## InGaSSe (Pmn21), (100) surface, 3.9 Å film
LDA results
ionization potential: 5.62 eV

## Al2CuIr (Cmme), Pb at the Ir position (Pb_Ir), 1 in every 8 substituted
PET-OMat-S (machine-learned potential) results
substitution energy: 5.80 eV